First-principles data

With HSE06 on r2SCAN geometries, we obtain for an O atom (bonded to 2 In and 2 Zn; 3.00 Å from the defect) at interstitial H (charge +1; as a hydroxyl; nearest metals Zn at 2.4 Å, Zn at 2.5 Å, In at 2.6 Å, In at 2.7 Å and In at 2.9 Å) in non-crystalline In-Zn oxide of metal composition In:Zn = 2:1 (remark: such values missed their lab check; a learned potential made the glass; the sign means little, as η is near 1) a ¹⁷O quadrupole coupling constant (C_Q) of -1.05 MHz.

Calculations on an O atom (bonded to 2 In and 1 Ga; 3.17 Å from the defect) at interstitial H (charge -1; as H on metal; nearest metals In at 1.8 Å, In at 1.9 Å, Ga at 2.8 Å, In at 3.4 Å and Ga at 3.5 Å) in a-InGaZnO (In:Ga:Zn = 2:1:1) with HSE06 on r2SCAN geometries (remark: such values missed their lab check; a learned potential made the glass; usually not the lowest form at this charge) yield a ¹⁷O quadrupole coupling constant (C_Q) of -3.85 MHz.

Calculations on an O atom (bonded to 3 Ga; 2.58 Å from the defect) at an O vacancy holding one H (charge -1; as H on metal; the missing O was bonded to 4 Ga; nearest metals Ga at 1.9 Å, Ga at 2.1 Å, Ga at 2.2 Å, Ga at 2.3 Å and Ga at 3.2 Å) in Ga2O3 with an amorphous structure with LAK on r2SCAN geometries (remark: such values missed their lab check; a learned potential made the glass; metals trap two of the electrons, and in HSE06 such forms are almost never as stable as charge +1) yield a ¹⁷O quadrupole coupling constant (C_Q) of 4.84 MHz.

With r2SCAN with semicore states, we obtain for an O atom (bonded to 3 In and 1 Ga at 1.91 to 2.65 Å) in amorphous InGaZnO4 of low density (4.75 g/cm³) (defect-free, quenched sample 2) (remark: such values missed their lab check; a learned potential made the glass) a ¹⁷O quadrupole coupling constant (C_Q) of 4.30 MHz.

With LAK on r2SCAN geometries, we obtain for an O atom (bonded to 1 In and 2 Ga; 2.55 Å from the defect) at an O vacancy holding one H (charge -1; as H on metal; the missing O was bonded to 3 In and 1 Ga; nearest metals Ga at 1.7 Å, In at 1.8 Å, In at 2.5 Å, Ga at 3.6 Å and Ga at 3.7 Å) in amorphous In-Ga oxide (In:Ga = 1:1) (remark: such values missed their lab check; a learned potential made the glass; metals trap two of the electrons, and in HSE06 such forms are almost never as stable as charge +1) a ¹⁷O quadrupole coupling constant (C_Q) of 4.26 MHz.

With r2SCAN with semicore states, we obtain for an O atom (bonded to 2 In and 2 Zn at 2.07 to 2.24 Å) in non-crystalline In-Zn oxide of metal composition In:Zn = 1:3 (non-defective cell, melt-quench realization 2) (remark: such values missed their lab check; a learned potential made the glass) a ¹⁷O quadrupole coupling constant (C_Q) of -1.90 MHz.

Calculations on an O atom (bonded to 2 Ga and 1 Zn; 3.27 Å from the defect) at an O vacancy holding one H (charge +1; as H on metal; the missing O was bonded to 3 Ga; nearest metals Ga at 1.7 Å, Ga at 1.8 Å, Ga at 2.2 Å, Ga at 3.5 Å and Ga at 3.5 Å) in non-crystalline Ga-Zn oxide of metal composition Ga:Zn = 5:1 with HSE06 on r2SCAN geometries (remark: such values missed their lab check; a learned potential made the glass) yield a ¹⁷O quadrupole coupling constant (C_Q) of 4.36 MHz.

Calculations on an O atom (bonded to 1 Ga and 3 Zn at 1.84 to 2.26 Å) in a-InGaZnO (In:Ga:Zn = 1:3:6) (non-defective cell, melt-quench realization 1) with r2SCAN with semicore states (remark: such values missed their lab check; a learned potential made the glass; the sign means little, as η is near 1) yield a ¹⁷O quadrupole coupling constant (C_Q) of 3.99 MHz.

With r2SCAN meta-GGA, we obtain for an O atom (bonded to 3 Ga; to 1 In and 2 Ga without the defect; 3.06 Å from the defect) at an O vacancy (charge 0; the missing O was bonded to 1 In and 2 Ga; nearest metals Ga at 1.6 Å, Ga at 1.8 Å, In at 2.2 Å, Ga at 3.2 Å and Ga at 3.5 Å) in non-crystalline In-Ga oxide of metal composition In:Ga = 1:2 (remark: such values missed their lab check; a learned potential made the glass) a ¹⁷O quadrupole coupling constant (C_Q) of 5.45 MHz and a η_Q of 0.66.

Calculations on an O atom (bonded to 2 In and 2 Zn at 1.99 to 2.14 Å) in non-crystalline In-Zn oxide of metal composition In:Zn = 1:2 (non-defective cell, melt-quench realization 2) with r2SCAN with semicore states (remark: such values missed their lab check; a learned potential made the glass; the sign means little, as η is near 1) yield a ¹⁷O quadrupole coupling constant (C_Q) of 1.02 MHz.

Calculations on an O atom (bonded to 2 In and 1 Ga; 2.91 Å from the defect) at an O vacancy holding one H (charge -1; as H on metal; the missing O was bonded to 2 In and 2 Ga; nearest metals In at 1.5 Å, Zn at 1.7 Å, In at 2.3 Å, Ga at 2.8 Å and Ga at 3.7 Å) in a-InGaZnO (In:Ga:Zn = 4:2:3) with HSE06 on r2SCAN geometries (remark: such values missed their lab check; a learned potential made the glass; metals trap two of the electrons, and in HSE06 such forms are almost never as stable as charge +1) yield a ¹⁷O quadrupole coupling constant (C_Q) of 4.97 MHz.

Calculations on an O atom (bonded to 1 In and 2 Ga; 2.25 Å from the defect) at an O vacancy (charge +2; the missing O was bonded to 1 In and 2 Ga; nearest metals Ga at 2.2 Å, In at 2.6 Å, Ga at 3.0 Å, Zn at 3.4 Å and In at 3.5 Å) in a-InGaZnO (In:Ga:Zn = 1:3:2) with LAK on r2SCAN geometries (remark: such values missed their lab check; a learned potential made the glass; includes a lasting rearrangement of the glass; the sign means little, as η is near 1) yield a ¹⁷O quadrupole coupling constant (C_Q) of 4.28 MHz.

With r2SCAN meta-GGA, we obtain for an O atom (bonded to 2 In and 1 Ga at 1.90 to 2.10 Å) in a-InGaZnO (In:Ga:Zn = 3:1:1) (non-defective cell, melt-quench realization 4) (remark: such values missed their lab check; a learned potential made the glass) a ¹⁷O quadrupole coupling constant (C_Q) of 4.38 MHz and a η_Q of 0.46.

With HSE06 on r2SCAN geometries, we obtain for an O atom (bonded to 2 In and 1 Ga; 1.66 Å from the defect) at interstitial H (charge -1; as a hydroxyl; nearest metals Ga at 2.4 Å, In at 2.6 Å, In at 2.6 Å, In at 2.6 Å and In at 2.9 Å) in a-InGaZnO (In:Ga:Zn = 2:2:1) (remark: such values missed their lab check; a learned potential made the glass; it may ionize in a larger cell; metals trap two of the electrons, and in HSE06 such forms are almost never as stable as charge +1) a ¹⁷O quadrupole coupling constant (C_Q) of 4.50 MHz.

With LAK on r2SCAN geometries, we obtain for an O atom (bonded to 1 In and 2 Ga; 2.17 Å from the defect) at an O vacancy (charge +2; the missing O was bonded to 4 Ga; nearest metals Ga at 2.2 Å, Ga at 2.2 Å, Ga at 2.5 Å, Ga at 2.7 Å and Ga at 3.5 Å) in amorphous In-Ga oxide (In:Ga = 1:5) (remark: such values missed their lab check; a learned potential made the glass) a ¹⁷O quadrupole coupling constant (C_Q) of 6.12 MHz.

With LAK on r2SCAN geometries, we obtain for an O atom (bonded to 2 In and 2 Zn at 1.94 to 2.19 Å) in a-InGaZnO (In:Ga:Zn = 4:1:1) (non-defective cell, melt-quench realization 2) (remark: such values missed their lab check; a learned potential made the glass) a ¹⁷O quadrupole coupling constant (C_Q) of -2.95 MHz.